* CoCr2Ge(1 1 0) surface (F-43m), 4.0 Å thick: PBEsol (remark: doubtful) E_vac − E_F 4.48 eV
* SrPdAl3, (100) film, about 13 Å thick: r²SCAN E_vac − E_F 3.81 eV
* Te (tellurium) (P3121), (0001) surface plane, 9.9 Å thick: PBEsol E_vac − E_F 4.41 eV [measured: Te (A8, P3121): work function = 4.76 eV (photoelectric)]
* Ga2AuLa3(1 1 0) surface (P4/mmm), 5.3 Å thick: r²SCAN E_vac − E_F 2.72 eV
* PtVMoSe6, sheet: r²SCAN E_vac − E_F 5.66 eV
* Pt2B(10-11) surface (P63/mmc), 9.8 Å thick: HSE06 E_vac − E_F 5.15 eV
* Zr3Rh2PdAl3 (P-62m), (10-10) surface, 6.2 Å film: r²SCAN E_vac − E_F 3.70 eV
* AgZr2Hf(1 1 0) surface (P4/mmm), 8.9 Å thick: r²SCAN E_vac − E_F 3.86 eV
* GaAu2Zr(1 1 0) surface (Fm-3m), 7.0 Å thick: PBEsol E_vac − E_F 4.46 eV
* CoSe (cobalt(II) selenide), free-standing 2D crystal: LDA E_vac − E_F 4.43 eV
* Sr3Ir2Ga4 (C2/m), (010) surface, 8.9 Å film: vdW-DF E_vac − E_F 2.82 eV
* TaNbW6 (Imm2), (100) surface, 7.9 Å film: HSE06 E_vac − E_F 4.15 eV